Computed values

HSE06 run on HfO2 [Pca21], interstitial F, in the lowest form on its migration path (remark: not checked against measurements) finished: min eig(P_ij), elastic dipole tensor, q = -1, E_F − E_VBM = 0 (positive for expansion) = 2.9 eV, median eigenvalue of P_ij for q = -1 and E_F = E_v (positive = lattice expansion) = 7.1 eV, largest elastic dipole eigenvalue at charge -1, Fermi energy at the valence-band maximum (positive if the lattice expands) = 16.5 eV
DD-r2SCAN run on 4H-silicon carbide, Y at the Si position (Y_Si), lowest-energy configuration for each charge state (remark: not checked against measurements) finished: min eig(P_ij), elastic dipole tensor, q = -1, E_F − E_VBM = 0 (positive for expansion) = 20.2 eV, median eigenvalue of P_ij for q = -1 and E_F = E_v (positive = lattice expansion) = 23.0 eV, largest elastic dipole eigenvalue at charge -1, Fermi energy at the valence-band maximum (positive if the lattice expands) = 23.0 eV